Calculated properties

When the step (CH₃)₂NNH₂* → N(CH₃)₂* + NH₂* on the (111) surface of iridium precovered with 1.9 (Cp) per nm² (1.61 nm² of surface per periodic cell) is calculated with harmonic transition-state theory on r2SCAN+rVV10//rev-vdW-DF2 (remark: the same calculation in rev-vdW-DF2 missed its lab check on clean surfaces' barriers; the layer has a lower arrangement that the search missed; may be too fast, as any rise to the separated fragments isn't counted), the log10 of the forward rate constant in s⁻¹ (200 °C) is 10.3, the log10 of the forward rate constant in s⁻¹ (300 °C) is 10.7 and the log10 of the forward rate constant in s⁻¹ (400 °C) is 10.9.
When H₂* dissociation to 2 H* on acac/Mo(110) at 1.7 acac/nm² (1.75 nm² cell, acac: acetylacetonate) is calculated with r2SCAN+rVV10//rev-vdW-DF2 (remark: not checked against measurements; the search may have missed a lower arrangement of the layer), the reaction energy (each species adsorbed separately) is -1.28 eV.
When the reaction 1/11 Mo5Si3(s) + MoI4(g) → 16/11 MoI2(s) + 3/11 SiI4(g) is calculated with optB88-vdW//rev-vdW-DF2 (remark: this method missed its lab check, putting depositions too far uphill), the electronic reaction energy is -2.21 eV, the reaction free energy with each gas at 1 bar (200 °C) is -1.30 eV, the reaction free energy with each gas at 1 bar (300 °C) is -1.12 eV and the reaction free energy with each gas at 1 bar (400 °C) is -0.95 eV.
When the H–Ge complex (Hᵢ–Ge_{Si}) in 4H-silicon carbide (at the k site of the Si sublattice, magnetization 0 μB (charge state +1) and 1 μB (charge state 0), metastable geometry in charge state +1) is calculated with DD-r2SCAN (remark: one charge is never the lowest (negative U); from an extrapolated curve; such values missed their lab check), the relaxation energy (charge 0, from the geometry of charge +1) is 1.63 eV.
We ran HISS on Au on Sn's site in rutile SnO2 [P42/mnm] (net spin 1 μB at charge 0 and 2 μB at charge -1) (remark: the spin is unsure; such values missed their lab check) and found that its vertical photoionization energy (electron release from charge -1) is 2.23 eV and its vertical emission energy if radiative (hole capture at charge -1) is 1.82 eV.
When H transfer from H₂O* to Me-amd* to form HMe-amd* and OH* on Co(0001) (HMe-amd: N,N'-dimethylacetamidine, Me-amd: N,N'-dimethylacetamidinate) is calculated with harmonic transition-state theory on r2SCAN+rVV10//rev-vdW-DF2 (remark: the same calculation in rev-vdW-DF2 missed its lab check on barriers), the log10 of the forward rate constant in s⁻¹ (200 °C, per site at unit coverages) is 8.3, the log10 of the forward rate constant in s⁻¹ (300 °C, per site at unit coverages) is 8.7, the log10 of the forward rate constant in s⁻¹ (400 °C, per site at unit coverages) is 9.1 and the log10 of the backward rate constant in s⁻¹ (300 °C, per site at unit coverages) is 7.3.
We ran ωB97M-V//ωB97X-D3(BJ) on the gas-phase oxidative addition RhCp(CO) + GeH4 → RhH(GeH3)Cp(CO) (remark: this method missed its lab check on transition metals' reaction enthalpies) and found that its reaction enthalpy at 298 K is -201.0 kJ/mol, its Gibbs energy of reaction at 100 °C and 1 bar is -144.5 kJ/mol, its Gibbs energy of reaction at 200 °C and 1 bar is -129.0 kJ/mol, its Gibbs energy of reaction at 300 °C and 1 bar is -113.5 kJ/mol and its Gibbs energy of reaction at 400 °C and 1 bar is -98.2 kJ/mol.
When an antiparallel bilayer of MgBr₂ with its top layer displaced by 5/12 of the long cell diagonal from AbC CbA stacking (sites lettered from the bottom, anions in capitals, AbC AcB is at 1/3) is calculated with r2SCAN+rVV10 (remark: not checked against measurements), the energy relative to AbC AcB stacking is 6.25 meV per unit cell, the interlayer spacing between the facing atomic planes is 3.354 Å and the electrostatic potential step (vacuum above minus below) is -2.6 mV.
When a bilayer of GaSe-type Ga2SeTe (Se-Ga-Ga-Te from the bottom) on SnSe2 in AbC CbbC stacking (stacking listed bottom to top, anions in uppercase, layers strained to a common in-plane lattice constant) is calculated with rev-vdW-DF2 (remark: not checked against measurements; rough, as the gap is nearly or fully closed), the electrostatic potential step (vacuum above minus below) is 512.1 mV.
We ran HSE on polar orthorhombic (Pca21) Hf0.5Zr0.5O2 with Ca on 3.12% of the cation sites and W on 3.12% of the cation sites (stress-free, one quasi-random Hf15Zr15CaWO64 cell) (remark: not checked against measurements) and found that its mean optical permittivity is 4.56.
When N₂H₄ on unpassivated, bare Cu(100) (undissociated, 0.99 molecules/nm²) is calculated with RPBE (remark: the same calculation in r2SCAN+rVV10 missed its lab check), the adsorption energy (negative if bound) is -0.33 eV.
We ran HISS on an O monovacancy (VO) in alpha-quartz germanium dioxide [P3₁21] (net spin moment: 1 μB for charge +1, 0 μB for charge 0, metastable defect configuration for charge +1) (remark: one charge is never the lowest (negative U)) and found that its mass-weighted displacement ΔQ between the charge states (+1/0) is 4.56 amu^½ Å and its largest displacement of an atom between the charge states (+1/0) is 0.34 Å.
We ran LAK on r2SCAN geometries on an O atom (bonded to 1 Ga and 2 Zn; 3.10 Å from the defect) at interstitial H (charge -1; as H on metal; nearest metals Ga at 1.6 Å, Zn at 2.1 Å, Zn at 2.8 Å, Ga at 2.9 Å and Zn at 3.5 Å) in a-Ga-Zn-O (cation ratio Ga:Zn = 2:1) (remark: such values missed their lab check; a learned potential made the glass; usually not the lowest form at this charge; includes a lasting rearrangement of the glass) and found that its quadrupole coupling C_Q of ¹⁷O is 5.31 MHz.
When a surface O atom (bonded to Si, and to Fe of the adsorbate; accepting an H bond from O; 0.5 Å below the adsorbate-free surface's top heavy atom) beside the adsorbed product of the step O-Fe(C5H5)* + O3 → O-Fe(C5H5O3)* (earlier: FeCp2 binds at O-H and loses Cp as CpH) on hydroxylated α-cristobalite SiO₂(101) (single silanols, 4.9 OH/nm²) (adsorbate coverage of 0.61 per nm²) is calculated with HSE06 ΔSCF on r2SCAN+rVV10 geometries (remark: its lab check passed, but had no case like this; the product may have lower forms; less sure, as electrons probably drifted into a level that the hole pulls down), the core-level O 1s binding energy (from the vacuum level of the adsorbate-free surface, calibrated to one measured line) is 536.10 eV and the core-level O 1s binding-energy shift (relative to the substrate's own line) is -1.85 eV.
We ran r²SCAN on an O atom (bonded to 3 Ga; 3.66 Å from the defect) at interstitial H (charge -1; as a hydroxyl; nearest metals Ga at 2.5 Å, Ga at 2.5 Å, Ga at 2.7 Å, Ga at 3.2 Å and Ga at 3.2 Å) in am-Ga₂O₃ (remark: such values missed their lab check; a learned potential made the glass; metals trap two of the electrons) and found that its quadrupole coupling C_Q of ¹⁷O is 3.87 MHz and its field-gradient asymmetry η is 0.58.
When the N_O defect near the interface of SiO₂ with the polar faces of GaN (a-SiO₂/GaN(0001) Ga-face, interface 1, 2.3 Å into the a-SiO₂, site bonded to 2 Si) is calculated with HSE (remark: one site in one model), the net spin moment (charge state -1) is 0.00 μB, the length of the N atom's shortest bond, to Si (charge state -1) is 1.733 Å and the intrinsic atomic orbital (IAO) charge of the N atom (charge state -1) is -1.06 e.
When Bi interface diffusion at the Cu(111) ∥ TaN(0001) CSL interface (WC-type TaN, N termination) (4:3 supercell match, relative rotation 30°, with the strain (-0.6% and -0.6%) applied to TaN) is calculated with GGA-PBEsol (remark: the same calculation in r2SCAN missed its lab check; an idealized interface), the migration barrier of the pair of substitutional Bi and a vacancy on Cu sites (along [-101]) is 1.25 eV and the migration barrier of the pair of substitutional Bi and a vacancy on Cu sites (along [1-21]) is 1.25 eV.
When the S–Ca complex (SO–CaHf) in baddeleyite-type hafnium oxide (charge +1, spin 1/2, on the O site with 3 Hf at a mean 2.08 Å, about C1 symmetry, nucleus: Hf with 6 O at 2.02 to 2.20 Å and 1 S at 2.50 Å, 2.5 Å from the atom with the most spin) is calculated with DD-PBE0 on HSE06 geometries (remark: this charge is never the stable one; the isotropic part lacks core polarization), the isotropic ¹⁷⁷Hf hyperfine coupling a is -10.1 MHz and the axial ¹⁷⁷Hf hyperfine coupling b (A∥ = a + 2b) is 0.73 MHz.
We ran HSE on the Ga–F complex (GaZr–FO) in m-zirconia (charge +1, spin 1/2, on the O site with 3 Zr at a mean 2.09 Å, about C1 symmetry, nucleus: O with 3 Zr at 2.03 to 2.18 Å, 2.91 Å from the atom with the most spin) (remark: a lower, rearranged state exists) and found that its isotropic ¹⁷O hyperfine coupling a is -4.35 MHz, its axial ¹⁷O hyperfine coupling b (A∥ = a + 2b) is -4.52 MHz, its quadrupole coupling eQVzz/h of ¹⁷O is -0.99 MHz, its field-gradient asymmetry η is 0.57, its net spin on the atom (in its Voronoi cell) is 0.025 electrons and its net s spin on the atom (in its PAW sphere) is 0.001 electrons.
We ran r²SCAN on S-doped InN (P63mc, 1.39% of N sites substituted, 4.5×10²⁰ cm⁻³) (non-SOC calculation, ordered array of neutral impurities, host at its undoped r2SCAN lattice constants) (remark: not checked against measurements) and found that its band velocity relative to the undoped band's (corrected for the array's band folding, at the Fermi surface) is 1, its spectral weight kept by the unfolded band (at the Fermi surface) is 99 %, its share of the band on S (at the Fermi surface) is 0.5 % and its share of the band on the replaced atom before doping (at the Fermi surface) is 0.8 %.
When a Ga atom (bonded to 6 O; 3.73 Å from the defect) at an O vacancy (charge 0; the missing O was bonded to 1 In, 2 Ga and 1 Zn; nearest metals Ga at 1.5 Å, Zn at 1.8 Å, In at 2.3 Å, Ga at 2.8 Å and Zn at 3.1 Å) in amorphous In-Ga-Zn oxide (In:Ga:Zn = 1:4:1) is calculated with r²SCAN (remark: not checked against measurements; a learned potential made the glass; with the core hole its sign may differ), the initial-state Ga 1s binding-energy shift (relative to its element's mean in the defect-free film) is -0.01 eV and the initial-state Ga 1s binding-energy shift (relative to the same atom without the defect) is 0.03 eV.
When the transition state of the gas-phase protolysis Rh(CH2CHCHCH2)Cp + CH3OH → Rh(CH2CHCHCH2)(CH3O) + CpH (singlet-state reaction) is calculated with ωB97X-D3(BJ), the H-C distance (forming bond) is 1.32 Å and the H-C Mayer bond order (forming bond) is 0.56.
When gaseous ZrCl2(OMe) (name: dichloro(methoxo)zirconium) is calculated with G0W0@ωB97X-D3(BJ)//ωB97X-D3(BJ) (remark: not checked against measurements), the binding energy of occupied level 13 (counted from the highest, with levels of like energy grouped) is 37.2 eV and the binding energy of occupied level 14 (counted from the highest, with levels of like energy grouped) is 38.1 eV.
We ran r²SCAN on an O atom (bonded to 2 Ga and 2 Zn at 1.89 to 2.04 Å) in amorphous Ga-Zn oxide (Ga:Zn = 5:1) (defect-free, quenched sample 7) (remark: such values missed their lab check; a learned potential made the glass) and found that its quadrupole coupling C_Q of ¹⁷O is 3.06 MHz and its field-gradient asymmetry η is 0.67.